Computed values

| crystal | case | theory | shortest Ge-Cu bond length between adsorbate and surface [Å] |
|---|---|---|---|
| bis(bis(trimethylsilyl)amido)germanium adsorbed on bare Cu(111) | coverage 0.67 per nm², intact | vdW-DF2 | 2.57 |